{"formula": "RbCrSnSe4", "sg": "P1", "case": "P1 configuration, 67% heteroatomic pairs", "xc": "LDA+U", "magnetization M [μ_B/atom]": 0.43}
{"formula": "ScHfTaO6", "sg": "P-31c", "xc": "LDA+U", "electron band mass [mₑ]": 1.11}
{"formula": "WAs", "sg": "Cmcm", "case": "+3% biaxial strain in the (001) plane", "xc": "DFT-LDA", "DOS near EF (about ±0.4 eV) [states/eV per atom]": 0.599, "E(ε) − E(0) [meV atom⁻¹]": 20.58, "mean biaxial stress (tension positive) [GPa]": 3.929}
{"formula": "BaPdMnGa", "sg": "R3m", "xc": "r2SCAN meta-GGA", "volume per atom [Å3/atom]": 25.0}
{"formula": "Ga2SSe2", "sg": "C2/m", "case": "fixed Sc2SSe2 cell", "xc": "r2SCAN meta-GGA", "harmonic mean of the directional hole effective masses [mₑ]": 0.623}
{"formula": "MgCd2Zn4Te7", "sg": "R3m", "case": "biaxial ε∥ = -0.75%, (0001) plane", "xc": "DFT (PBEsol)", "volume per atom [Å3/atom]": 30.1}
{"formula": "MgPb2SnS4", "sg": "C2/m", "xc": "DFT-LDA", "remark": "doubtful: the gap is so narrow that the bands may be inverted", "electron band mass [mₑ]": 0.24}
{"formula": "Sc2O2Se", "sg": "P-3m1", "xc": "r2SCAN meta-GGA", "harmonic mean of the directional hole effective masses [mₑ]": 0.482}